Simulation summary

Ba1 Cr2 Nb2 O11 (space group C2); HSE; calculated band-gap energy: 2.20 eV
melilite-type Ho2Be2SiO7; HSE (remark: 4f levels left out); calculated band-gap energy: 6.90 eV
CePd5Al2 (space group I4/mmm); r²SCAN; calculated band-gap energy: 0.00 eV; vs expt.: band gap = 0 eV (ZrNi2Al5 type, a metal, no gap)
Cs2 I6 Na1 Rh1 (space group Fm-3m); r2SCAN+rVV10; calculated band-gap energy: 0.83 eV
Ag6 As1 F12 (space group R-3); HSE; calculated band-gap energy: 0.00 eV
Cl8 Cs3 K1 Zn2 (space group P-3m1); HSE; calculated band-gap energy: 6.16 eV
GeNbTe4 (space group Cmc21); HSE; calculated band-gap energy: 0.00 eV
Al1 F6 In3 (space group Immm); HSE; calculated band-gap energy: 3.53 eV
LaTa2Co9 (space group R-3m); r²SCAN; calculated band-gap energy: 0.00 eV
C1 Ca2 Fe2 P2 (space group C2/m); r²SCAN; calculated band-gap energy: 0.00 eV
Cr1 F3 (space group Fd-3m); HSE; calculated band-gap energy: 5.23 eV
Mg1 O3 Pd1 (space group R3c); r²SCAN; calculated band-gap energy: 1.01 eV